First-principles data

We ran WC on S substituting for Sb (site 5 of 5) in InAl4Sb5 (Cm) (1 in 15) (remark: doubtful) and found that its net spin moment of the cell is 0.055 μB and its largest spin moment on one atom is 0.006 μB.